{"compound": "amorphous In-Ga-Zn oxide (In:Ga:Zn = 1:4:1)", "system": "In atom (bonded to 6 O; 3.66 Å from the defect) at an O vacancy (charge +2; the missing O was bonded to 1 In, 2 Ga and 1 Zn; nearest metals In at 2.4 Å, Ga at 2.5 Å, Zn at 2.7 Å, Ga at 2.8 Å and Zn at 3.2 Å)", "method": "r2SCAN meta-GGA", "remark": "not checked against measurements; a learned potential made the glass; includes a lasting rearrangement of the glass; without the cell's charged background, about 0.2 eV higher per unit of positive charge; with the core hole its sign may differ", "initial-state In 1s binding energy relative to the average for indium in the defect-free film [eV]": -0.40, "initial-state indium 1s core-electron binding energy minus that of the same atom without the defect [eV]": 0.08}
{"compound": "amorphous oxide of In and Zn in the atomic ratio 2:1", "system": "In atom (bonded to 5 O; to 6 O without the defect; 2.70 Å from the defect) at an O vacancy (charge +2; the missing O was bonded to 4 In; nearest metals In at 2.4 Å, In at 2.4 Å, In at 2.7 Å, In at 2.9 Å and Zn at 3.6 Å)", "method": "r2SCAN meta-GGA", "remark": "not checked against measurements; a learned potential made the glass; without the cell's charged background, about 0.2 eV higher per unit of positive charge; with the core hole its sign may differ", "initial-state In 1s binding energy relative to the average for indium in the defect-free film [eV]": 0.06, "initial-state indium 1s core-electron binding energy minus that of the same atom without the defect [eV]": 0.04}
{"compound": "amorphous In-Ga-Zn oxide (In:Ga:Zn = 3:2:1)", "system": "In atom (with a share of the trapped electrons; neighbours O at 2.11, 2.18 and 2.21 Å; nearest metal In at 2.88 Å; 1.95 Å from the defect) at an O vacancy holding one H (charge -1; as H on metal; the missing O was bonded to 3 In; nearest metals In at 1.9 Å, In at 2.0 Å, In at 2.4 Å, In at 3.0 Å and Ga at 3.5 Å)", "method": "r2SCAN meta-GGA", "remark": "not checked against measurements; a learned potential made the glass; metals trap two of the electrons, and in HSE06 such forms are almost never as stable as charge +1; without the cell's charged background, about 0.2 eV higher per unit of positive charge; with the core hole its sign may differ", "initial-state In 1s binding energy relative to the average for indium in the defect-free film [eV]": 0.42, "initial-state indium 1s core-electron binding energy minus that of the same atom without the defect [eV]": 0.17}
{"compound": "amorphous oxide of In and Ga in the atomic ratio 2:1", "system": "In atom (neighbours O at 2.06, 2.17, 2.18, 2.23, 2.25 and 2.30 Å; nearest metal In at 3.26 Å), defect-free, quenched sample 3", "method": "r2SCAN meta-GGA", "remark": "not checked against measurements; a learned potential made the glass", "initial-state In 1s binding energy relative to the average for indium in the defect-free film [eV]": -0.20}
{"compound": "amorphous In-Ga-Zn oxide (In:Ga:Zn = 3:1:1)", "system": "In atom (neighbours O at 2.06, 2.13, 2.13, 2.14 and 2.19 Å; nearest metal In at 3.13 Å; 2.26 Å from the defect) at an O vacancy (charge +2; the missing O was bonded to 2 In and 1 Ga; nearest metals Ga at 2.1 Å, In at 2.2 Å, In at 2.3 Å, In at 3.2 Å and Zn at 3.3 Å)", "method": "r2SCAN meta-GGA", "remark": "not checked against measurements; a learned potential made the glass; includes a lasting rearrangement of the glass; without the cell's charged background, about 0.2 eV higher per unit of positive charge; with the core hole its sign may differ", "initial-state In 1s binding energy relative to the average for indium in the defect-free film [eV]": 0.07, "initial-state indium 1s core-electron binding energy minus that of the same atom without the defect [eV]": 0.40}
{"compound": "amorphous phase of In-Ga-Zn-O with 2:1:3 cation stoichiometry", "system": "In atom (bonded to 6 O; 3.65 Å from the defect) at an O vacancy holding one H (charge +1; as H on metal; the missing O was bonded to 2 In and 1 Ga; nearest metals In at 2.1 Å, In at 2.3 Å, Ga at 2.7 Å, Zn at 3.0 Å and Ga at 3.2 Å)", "method": "r2SCAN meta-GGA", "remark": "not checked against measurements; a learned potential made the glass; includes a lasting rearrangement of the glass; without the cell's charged background, about 0.2 eV higher per unit of positive charge; with the core hole its sign may differ", "initial-state In 1s binding energy relative to the average for indium in the defect-free film [eV]": -0.05, "initial-state indium 1s core-electron binding energy minus that of the same atom without the defect [eV]": 0.00}
{"compound": "amorphous phase of In-Ga-Zn-O with 2:1:2 cation stoichiometry", "system": "In atom (with a share of the trapped electrons; neighbours O at 2.19, 2.20, 2.40 and 2.43 Å; nearest metal Zn at 2.85 Å; 1.94 Å from the defect) at an O vacancy (charge 0; the missing O was bonded to 1 In and 3 Zn; nearest metals Zn at 1.5 Å, In at 1.9 Å, Zn at 2.3 Å, Zn at 2.5 Å and Zn at 3.7 Å)", "method": "r2SCAN meta-GGA", "remark": "not checked against measurements; a learned potential made the glass; with the core hole its sign may differ", "initial-state In 1s binding energy relative to the average for indium in the defect-free film [eV]": 0.47, "initial-state indium 1s core-electron binding energy minus that of the same atom without the defect [eV]": 0.00}
{"compound": "amorphous phase of In-Ga-Zn-O with 2:3:1 cation stoichiometry", "system": "In atom (bonded to 5 O; to 6 O without the defect; 2.85 Å from the defect) at interstitial H (charge +1; as a hydroxyl; nearest metals Ga at 2.5 Å, In at 2.7 Å, In at 2.9 Å, Zn at 3.1 Å and Ga at 3.1 Å)", "method": "r2SCAN meta-GGA", "remark": "not checked against measurements; a learned potential made the glass; without the cell's charged background, about 0.2 eV higher per unit of positive charge; with the core hole its sign may differ", "initial-state In 1s binding energy relative to the average for indium in the defect-free film [eV]": 0.32, "initial-state indium 1s core-electron binding energy minus that of the same atom without the defect [eV]": 0.19}
{"compound": "amorphous oxide of In and Zn in the atomic ratio 5:1", "system": "In atom (bonded to 5 O; 2.82 Å from the defect) at an O vacancy with one H 2.8 Å away (charge -1; as H on metal; the missing O was bonded to 3 In; the metals nearest to the vacant site are In at 1.5 Å, In at 1.9 Å, In at 2.3 Å, In at 2.8 Å and In at 3.4 Å)", "method": "r2SCAN meta-GGA", "remark": "not checked against measurements; a learned potential made the glass; metals trap two of the electrons, and in HSE06 such forms are almost never as stable as charge +1; without the cell's charged background, about 0.2 eV higher per unit of positive charge; with the core hole its sign may differ", "initial-state In 1s binding energy relative to the average for indium in the defect-free film [eV]": -0.01, "initial-state indium 1s core-electron binding energy minus that of the same atom without the defect [eV]": -0.14}
{"compound": "amorphous oxide of In and Ga in the atomic ratio 1:1", "system": "In atom (bonded to 6 O; 3.18 Å from the defect) at interstitial H (charge -1; as H on metal; nearest metals In at 1.8 Å, In at 2.1 Å, Ga at 2.7 Å, In at 3.2 Å and Ga at 3.4 Å)", "method": "r2SCAN meta-GGA", "remark": "not checked against measurements; a learned potential made the glass; usually not the lowest form at this charge; includes a lasting rearrangement of the glass; without the cell's charged background, about 0.2 eV higher per unit of positive charge; with the core hole its sign may differ", "initial-state In 1s binding energy relative to the average for indium in the defect-free film [eV]": -0.13, "initial-state indium 1s core-electron binding energy minus that of the same atom without the defect [eV]": 0.18}
{"compound": "amorphous phase of In-Ga-Zn-O with 5:1:3 cation stoichiometry", "system": "In atom (neighbours O at 2.07, 2.09, 2.14 and 2.24 Å; H at 1.80 Å; nearest metal Zn at 2.92 Å; 1.8 Å from the defect) at interstitial H (charge -1; as H on metal; nearest metals In at 1.8 Å, In at 1.9 Å, Zn at 2.8 Å, Ga at 2.9 Å and Zn at 3.2 Å)", "method": "r2SCAN meta-GGA", "remark": "not checked against measurements; a learned potential made the glass; usually not the lowest form at this charge; without the cell's charged background, about 0.2 eV higher per unit of positive charge; with the core hole its sign may differ", "initial-state In 1s binding energy relative to the average for indium in the defect-free film [eV]": 0.04, "initial-state indium 1s core-electron binding energy minus that of the same atom without the defect [eV]": -0.01}
{"compound": "amorphous InGaZnO4 (cooled at 270 K/ps)", "system": "In atom (bonded to 6 O; 3.90 Å from the defect) at an O vacancy holding one H (charge -1; as H on metal; the missing O was bonded to 1 In, 1 Ga and 2 Zn; nearest metals Ga at 1.7 Å, Zn at 1.9 Å, In at 2.1 Å, Zn at 2.2 Å and Zn at 3.4 Å)", "method": "r2SCAN meta-GGA", "remark": "not checked against measurements; a learned potential made the glass; metals trap two of the electrons, and in HSE06 such forms are almost never as stable as charge +1; without the cell's charged background, about 0.2 eV higher per unit of positive charge; with the core hole its sign may differ", "initial-state In 1s binding energy relative to the average for indium in the defect-free film [eV]": 0.13, "initial-state indium 1s core-electron binding energy minus that of the same atom without the defect [eV]": 0.00}